Calculated properties

compound; symmetry; system; functional; result; measured
NbSe₂; -; sheet; DFT-PBEsol; "a-axis length 3.418 Å; mean nearest-neighbour (NN) spacing 2.587 Å; vertical height h between the lowest and highest atoms 3.346 Å"; -
gamma-CuI; -; -; DFT-PBEsol; "a-axis length 5.944 Å; density ρ 6.024 g/cc; mean nearest-neighbour (NN) spacing 2.574 Å"; a = 6.05 Å, density = 5.62 g/cm³ (cubic)
Ni₅Zn₄Ga; P4/m, tetragonal; -; DFT-PBE; "a-axis length 6.622 Å; unit-cell edge length c 2.777 Å; density ρ 8.516 g/cc; mean nearest-neighbour (NN) spacing 2.494 Å; minimum first-shell distance around Ni 2.478 Å; distance from Ni to its farthest first-shell neighbor 3.048 Å"; -
BaSrHf₂O₆; P4/mmm, tetragonal; at 10 GPa; DFT-PBE; "a-axis length 4.102 Å; unit-cell edge length c 8.203 Å; density ρ 8.155 g/cc; mean nearest-neighbour (NN) spacing 2.212 Å; minimum first-shell distance around O 2.025 Å; distance from O to its farthest first-shell neighbor 2.076 Å"; -